First-principles data

When a surface Rh atom (bonded to 9 Rh, and to Al of the adsorbate; level with the adsorbate-free surface's top heavy atom) beside intact adsorbed AlCl3 on adsorbate-free Rh (111) facet (coverage 1.01 per nm²) is calculated with r2SCAN+rVV10 (remark: at best metastable, as a reacted form is lower), the length of the shortest rhodium–rhodium bond is 2.64 Å, the longest Rh-Rh bond distance is 2.75 Å and the substrate–adsorbate bond distance d(Rh–Al) is 2.44 Å.